Simulation summary

1. W at the (20-21)[1-210] symmetric tilt grain boundary of hcp Ru, area per solute atom of 0.72 nm²: r²SCAN (remark: this method missed its lab check) energy change on moving the solute from a substitutional site in bulk Ru to the most stable segregation site -0.20 eV